Computed values

Crystal & Symmetry & Case & Theory & Result \\
\hline
NbPd2Al3 & P4/mmm & - & GGA-PBEsol & density of states within about 0.2 eV of the Fermi level 0.334 states/eV per atom; shear modulus (Hill average) 59.61 GPa; Young's modulus (Hill average) 159.6 GPa; elastic constant C11 247.4 GPa; elastic constant C12 103.4 GPa; elastic constant C13 150.6 GPa \\
RbK₂P & Fm3̄m & Bi-for-P substitution (Bi_P), 1/8 substitution & r²SCAN & substitution energy -0.5 eV \\